First-principles data

DFT-HSE06 predicts that gallium-site iron next to gallium-site beryllium (Fe_Ga–Be_Ga) in hexagonal GaN (charge-state-specific ground-state geometry) (remark: not checked against measurements) has a lowest principal value of the elastic dipole (positive if it expands the crystal) (charge -1, Fermi level at the valence band top) of -8.3 eV, a middle principal value of the elastic dipole (positive if it expands the crystal) (charge -1, Fermi level at the valence band top) of -8.1 eV and a highest principal value of the elastic dipole (positive if it expands the crystal) (charge -1, Fermi level at the valence band top) of -6.2 eV.
DFT-HSE06 gives a substitutional tellurium dopant next to a substitutional selenium dopant (Te_Si–Se_Si) in diamond cubic Si [Fd-3m] (charge +1, spin 1/2, about C3v symmetry, nucleus: Si with 4 Si at 2.35 to 2.36 Å, 3.87 Å from the atom with the most spin, mean of 3 alike) (remark: probably depends on the cell's size; sensitive to the k-mesh; the isotropic part lacks core polarization) a principal ²⁹Si hyperfine value (smallest in size) of -15.0 MHz, a principal ²⁹Si hyperfine value (middle in size) of -15.1 MHz and a principal ²⁹Si hyperfine value (largest in size) of -17.1 MHz.
DFT-PBEsol gives the band of the symmetric Si-C stretch of CH3 bonded to Si (one mode per cell) at the reacting site after the step O-H* + O-SiMe2(NMe2)* → (O)2SiMe2* + HNMe2 (earlier: SiMe2(NMe2)2 binds at O-H and loses NMe2 as HNMe2) on hydroxylated α-Al2O3(0001), with 15.3 bridging OH per nm² (1.4 nm² cell) (remark: the product may have lower forms) a mean length of the stretching bonds of 1.882 Å.
r²SCAN+rVV10 gives the reaction Si-O + HBr → Si-Br + H-O of one molecule with one Si-O bond in MgSiO3 in the amorphous state (at one 1.64 Å bond picked for a low transition state, with the attacked Si bonded to 4 O, and the leaving O to 2 Si and 1 Mg at angles of 124° and 130° to the bond, at the transition state) (remark: a learned potential made the glass; other bonds change too) a Bader charge of the attacked Si of 3.15 e, a Bader charge of the leaving O of -1.55 e, a Bader charge of the molecule's Br of -0.65 e and a Bader charge of the transferred H of 0.61 e.
r²SCAN+rVV10 gives a free-standing (010) film of 10 cation layers cut from β (C2/m) Ga2O3 (indexed on a 12.2 × 3.0 × 5.8 Å cell, with 2 × (O replaced by 2 Cl) on each face per 69 Å² cell) (remark: not checked against measurements) an effective coordination number in cation layer 1 (counted from the surface, mean of both faces) of 4.0, an effective coordination number in cation layer 2 (counted from the surface, mean of both faces) of 4.6, an effective coordination number in cation layer 3 (counted from the surface, mean of both faces) of 4.8, an effective coordination number in cation layer 4 (counted from the surface, mean of both faces) of 4.9 and an effective coordination number in cation layer 5 (counted from the surface, mean of both faces) of 4.9.
HISS predicts that a nitrogen vacancy defect next to silicon-site boron (Vac_N–B_Si) in β-Si3N4 (at the N site with 3 Si neighbors (average distance 1.73 Å), spin moment 1 μB in the -1 charge state and 0 μB in the -2 charge state) (remark: one charge is never the lowest (negative U); the pair isn't bound at some charges; such values missed their lab check) has a relaxation energy (charge -1, from the geometry of charge -2) of 2.23 eV and a relaxation energy (charge -2, from the geometry of charge -1) of 1.93 eV.
optB88-vdW//rev-vdW-DF2 predicts that dissociation of adsorbed SiH3CH3 into SiH2CH3* and H* on Si-terminated Mo3Si(110) bearing 3.0 CO per nm² (1.35 nm² surface supercell) (remark: not checked against measurements) has a reaction energy (each species adsorbed separately) of 0.03 eV.
r²SCAN on HSE06 geometries gives hafnium-site titanium next to oxygen-site fluorine (Ti_Hf–F_O) in m-HfO2 (charge 0, spin 1/2, on the O site with 3 Hf at a mean 2.08 Å, about C1 symmetry, nucleus: Ti with 6 O at 2.00 to 2.32 Å and 1 F at 2.21 Å, part of the defect and with the most spin) (remark: not checked against measurements; the sign means little, as η is near 1) a quadrupole coupling eQVzz/h of ⁴⁷Ti of -46.0 MHz.
PBEsol on HSE06 geometries gives an N dangling bond (backed by two Si) (charge 0; spin moment 1 μB; 0.2 Å into the Si0.75Ge0.25 from the interface; nearest its centre are N at 0.0 Å, Si at 1.7 Å and Si at 1.7 Å) in a stack of Si0.75Ge0.25(110) strained to Si, with nitrided SiO2 on top (remark: atoms' shifts narrowly missed their lab check; one small model of the interface; the defect has rebonded away from its first site) an initial-state Si 2p binding-energy shift caused by the defect (one atom 3.9 Å from the defect's centre) of -0.09 eV, an initial-state O 1s binding-energy shift caused by the defect (one atom 3.9 Å from the defect's centre) of -0.31 eV, an initial-state Ge 2p binding-energy shift caused by the defect (one atom 4.0 Å from the defect's centre) of 0.01 eV and an initial-state Si 2p binding-energy shift caused by the defect (one atom 4.0 Å from the defect's centre) of 0.08 eV.
binary-encounter-Bethe (BEB) theory on G0W0 levels//ωB97X-D3(BJ) gives gaseous Al(vinyl)2 (name: divinylaluminium) (remark: not checked against measurements) a total electron-impact ionization cross section at 8 eV of 0.0838 Å², a total electron-impact ionization cross section at 10 eV of 0.485 Å², a total electron-impact ionization cross section at 12 eV of 1.51 Å², a total electron-impact ionization cross section at 15 eV of 3.43 Å², a total electron-impact ionization cross section at 20 eV of 6.68 Å² and a total electron-impact ionization cross section at 30 eV of 11.0 Å².
optB88-vdW//rev-vdW-DF2 gives the reaction cyclo[C(CH)CCCHCH]* → CHCCHCHCC* on Al-terminated D023-ZrAl3(110) (remark: the same calculation in rev-vdW-DF2 missed its lab check) an activation barrier from the adsorbed reactant of 1.59 eV.
r²SCAN on HSE06 geometries predicts that aluminum-site scandium next to aluminum-site lithium (Sc_Al–Li_Al) in wurtzite AlN (charge -1, spin 1/2, about Cs symmetry, nucleus: N with 2 Al at 1.85 Å, 1 Sc at 2.05 Å and 1 Li at 2.29 Å, with the most spin) (remark: in a test radical the isotropic part was over 25% off the all-electron value) has an isotropic ¹⁴N hyperfine coupling a of 38.2 MHz and an axial ¹⁴N hyperfine coupling b (A∥ = a + 2b) of 30.5 MHz.
DFT-HSE06 gives two H trapped at one O vacancy in amorphous In–Ga–O with an In:Ga cation ratio of 1:5 (averaged over sites) (remark: a learned potential made the glass; not checked against measurements; the RPA puts such levels lower in energy) a transition level below conduction band (+2/0) of -0.07 eV and a transition level below conduction band (+2/0, after any downhill hop at each charge) of -0.05 eV.
DFT-r2SCAN predicts that a calcium vacancy defect (Vac_Ca) in CaF2 [Fm-3m] (N↑ − N↓ equivalent to 1 μB at q = -1 and 0 μB at q = -2) has a mass-weighted displacement ΔQ between the charge states (-1/-2) of 4.41 amu^½ Å and a largest displacement of an atom between the charge states (-1/-2) of 0.56 Å.
rev-vdW-DF2 predicts that Si2H6* → SiH3SiH2* + H* on the Si-terminated tetragonal WSi2(112) surface with 4.0 N(CH3)2/nm² preadsorbed (1.24 nm² surface supercell) has a Si-H distance in the transition state (breaking bond) of 1.77 Å, a magnitude of the transition state's imaginary frequency (rigid slab) of 145 cm-1, a net Bader charge on the adsorbate in the transition state of -0.40 e and a zero-point correction to the forward barrier of -0.06 eV.
PBEsol on r²SCAN geometries gives an O vacancy (2.0 Å into the monoclinic ZrO2(010) from the electrode's outer plane; nearest its centre are Zr at 1.9 Å, Zr at 2.0 Å and Ti at 2.1 Å) in a stack of monoclinic ZrO2(010) slab contacted on both sides by TiN(001) (remark: atoms' shifts narrowly missed their lab check; one small model of the interface; the stack has a lower, rebuilt form; the stack's own moments are left out) an initial-state Zr 3d binding-energy shift caused by the defect (one atom 1.9 Å from the defect's centre) of 0.08 eV, an initial-state Zr 3d binding-energy shift caused by the defect (one atom 2.0 Å from the defect's centre) of 0.00 eV, an initial-state Ti 2p binding-energy shift caused by the defect (one atom 2.1 Å from the defect's centre) of -0.43 eV, an initial-state O 1s binding-energy shift caused by the defect (one atom 2.7 Å from the defect's centre) of 0.20 eV, an initial-state N 1s binding-energy shift caused by the defect (one atom 2.8 Å from the defect's centre) of 0.02 eV and an initial-state O 1s binding-energy shift caused by the defect (one atom 2.8 Å from the defect's centre) of 0.14 eV.
LAK on r²SCAN geometries predicts that SrTiO3 in the cubic Pm-3m structure with 1.23% of the O atoms replaced by Cl (6.2×10²⁰ cm⁻³) (neutral dopants on a regular lattice, r2SCAN cell of the dopant-free crystal, SOC off) (remark: not checked against measurements; forms that distort the whole host were lower) has a dopant scattering potential for electrons (rms matrix element times cell volume, between states 0.54 Å⁻¹ apart and 0.04 eV from the band edge) of 12 eV Å³.
r²SCAN with half a core hole predicts that an O atom (of a hydroxyl; neighbours In at 2.17 Å (which has 6 O), In at 2.20 Å (6 O), In at 2.44 Å (6 O); H at 1.020 Å; 1.02 Å from the defect) at interstitial H (charge +1; as a hydroxyl; nearest metals In at 2.5 Å, In at 2.6 Å, In at 2.8 Å, Ga at 2.8 Å and In at 3.1 Å) in amorphous In-Ga oxide (In:Ga = 2:1) (1 eV broadening, energy scale calibrated to ZnO's measured peak) (remark: such values missed their lab check; a learned potential made the glass) has an onset of the O K-edge absorption (where the cross-section reaches 0.25 Mb) of 533.08 eV, a centroid of the O K-edge absorption (over 528 to 548 eV) of 539.76 eV, a peak energy of the O K-edge absorption (1st of 2 peaks) of 534.8 eV and a peak energy of the O K-edge absorption (2nd of 2 peaks) of 540.8 eV.
optB88-vdW on rev-vdW-DF2 geometries predicts that an ordered monolayer of the phosphonic acid C8H19O3P (R-PO(OH)2 → RPO3H* + ½ H2, R = octyl) on bare TiC(100) (4.29 molecules per nm², 2 per cell) (remark: not checked against measurements) has a reaction energy per molecule (from the uncoated surface and the gas, negative if favourable) of -2.82 eV.
PBEsol (partly with r²SCAN force constants) + T-matrix and Boltzmann transport predicts that Sn on C's site in 3C-SiC [F-43m] (charge +2, 2 unpaired electrons, no free-carrier scattering, 1e20 defects/cm³) (remark: the same calculation in r2SCAN missed its lab check on dopants that give free carriers; the defect's scattering is probably a little low; leaves out scattering by the defect's spin or reorientation; rough, as its electronic state depends on the k-points) has a mean phonon-defect scattering rate from the force-constant change alone (2 THz) of 0.66 ns⁻¹, a mean phonon-defect scattering rate from the force-constant change alone (3 THz) of 4.0 ns⁻¹, a mean phonon-defect scattering rate from the force-constant change alone (4 THz) of 18 ns⁻¹, a mean phonon-defect scattering rate from the force-constant change alone (6 THz) of 300 ns⁻¹, a mean phonon-defect scattering rate from the force-constant change alone (8 THz) of 220 ns⁻¹ and a mean phonon-defect scattering rate from the force-constant change alone (12 THz) of 130 ns⁻¹.
DFT-r2SCAN gives an extra Ni atom in amorphous Si2N2O (charge +1, Fermi level at mid-gap, mean over cells' lowest sites) (remark: not checked against measurements; a learned potential made the glass; the guest binds to a flaw of the glass in some cells) a solution energy (against bulk Ni) of 2.10 eV and a solution energy (against a free Ni atom) of -2.49 eV.
r²SCAN+rVV10 gives one Ar atom in CaMgSi2O6 in the amorphous state (at one cell's bottleneck, in a ring of 1 Ca, 2 Mg, 3 Si and 6 O atoms, centred 1.53 Å from the nearest atom of the undisturbed glass, closest contact Ar to O 2.50 Å) (remark: a learned potential made the glass; bonds of the glass change) a length of the hop over the barrier of 4.6 Å, a largest net move of an atom of the glass in the hop over the barrier of 0.8 Å, a barrier of that single hop from its shallower side (at coarser settings) of 0.89 eV and a barrier of that single hop from its deeper side (at coarser settings) of 2.18 eV.
r²SCAN+rVV10 on r²SCAN geometries predicts that an extra Cu atom in hydrogenated amorphous silicon carbide (SiC:H) with 42% H (charge +1, mean over cells) (remark: not checked against measurements; the glass is a bond-switching model) has a barrier to migrate 10 Å from its lowest site of 1.41 eV.
r²SCAN+rVV10 predicts that Y on Cd's site in Mg3CdTe4 [P-43m] (an ordered alloy) has a Bader charge of the Y atom (defect charge +1) of 1.87 e.
PBE0-D3(BJ) on r²SCAN+rVV10 geometries predicts that the reaction Si-C + CH3OH → Si-OCH3 + H-C of one molecule with one Si-C bond in organosilicate glass (SiCOH) with CH2 as a quarter of its bridges (modelled as Si32C16O48H32) (at one 1.86 Å bond picked for a low transition state, with the attacked Si bonded to 3 O and 1 C, and the leaving C to 2 H and 2 Si at angles of 108°, 111° and 114° to the bond) (remark: the glass is a bond-switching model) has a theoretical gap of the cell at Γ (before the molecule comes) of 7.01 eV, a theoretical gap of the cell at Γ (with the molecule beside it, before it reacts) of 7.07 eV, a theoretical gap of the cell at Γ (at the transition state) of 6.85 eV and a theoretical gap of the cell at Γ (in the product) of 7.07 eV.
RPBE on r²SCAN geometries gives vacancy-mediated yttrium diffusion in AlV2C [P63/mmc] (occupying the Al lattice site, associated with a missing Al atom) (remark: the same calculation in r2SCAN missed its lab check; an upper bound; diffusion in real samples may be far faster) an activation energy of diffusion with equilibrium vacancies (against bulk Al) of 3.14 eV.
LAK on r²SCAN geometries predicts that an O atom (bonded to 1 In and 2 Zn; 3.46 Å from the defect) at an O vacancy with one H 2.5 Å away (charge -1; as H on metal; the missing O was bonded to 3 In; the metals nearest to the vacant site are In at 1.9 Å, In at 2.2 Å, In at 2.4 Å, In at 2.5 Å and Ga at 3.6 Å) in amorphous In-Ga-Zn-O (In:Ga:Zn = 5:1:6) (remark: such values missed their lab check; a learned potential made the glass; it may ionize in a larger cell; metals trap two of the electrons, and in HSE06 such forms are almost never as stable as charge +1; includes a lasting rearrangement of the glass; the sign means little, as η is near 1) has a quadrupole coupling C_Q of ¹⁷O of -3.09 MHz.
optB88-vdW//rev-vdW-DF2 predicts that Si2H6* → SiH3SiH2* + H* on Mo(321) precovered with 10.8 F/nm² (1.11 nm² surface supercell) (remark: not checked against measurements; an adsorbate has partly split; an adsorbed state may be short-lived; it may split as it lands) has a reaction energy (each species adsorbed separately) of -0.09 eV.
HSE06 on r²SCAN geometries predicts that a Ga atom (bonded to 5 O; to 4 O without the defect; 3.85 Å from the defect) at an O vacancy holding two H (charge 0; as two H on metals; the missing O was bonded to 2 Ga; nearest metals Ga at 1.7 Å, Ga at 1.9 Å, Ga at 2.6 Å, In at 3.4 Å and In at 3.5 Å) in amorphous ternary oxide containing indium and gallium in a mole ratio of 1 to 2 (remark: such values missed their lab check; a learned potential made the glass; includes a lasting rearrangement of the glass) has a quadrupole coupling C_Q of ⁷¹Ga of 16.8 MHz.
optB88-vdW//rev-vdW-DF2 gives the reaction Sc(CH3C(O)CHC(CH2)O)(acac)* → Sc(acac)* + CH3C(O)CHC(CH2)O* on Sc/Si-terminated ScSi(010) (axes c < a < b) (acac: acetylacetonate) (remark: this method puts whole depositions too far uphill) a reaction energy (each species adsorbed separately) of 1.82 eV.
DFT (LDA) gives a (111) superlattice of perovskite CaTiO3 and CaZrO3 (1 and 1 cation planes in turn, stress-free, space group P21/c, pseudocubic axes a ≤ b ≤ c, single domain at 0 K and fixed strain) (remark: the same calculation in r2SCAN+rVV10 missed its lab check; r2SCAN+rVV10 overestimates undoped CaTiO3's permittivity) a permittivity between fields of ±1 MV/cm (normal to the layers) of 50.1, a polarization induced by 1 MV/cm (normal to the layers) of 4.35 μC/cm² and an energy density stored at 1 MV/cm (normal to the layers) of 2.16 J/cm³.
ωB97M-V/SMD//B3LYP-D4 predicts that the third transition state in the aqueous cleavage of the Si-O bond of Si(CH3)(OH)2-OSi(OH)3 (a cluster model of a low-k organosilicate) by H3PO4 with H3O⁺ (3 further explicit waters, etchant at 1 mol/L, its parts already together, associative path; at this point: Si-O breaks) has a Si-O Wiberg bond order (bond to the leaving group) of 0.18, an intrinsic atomic orbital charge on the central Si of 1.82 e and an intrinsic atomic orbital charge on the leaving O of -0.88 e.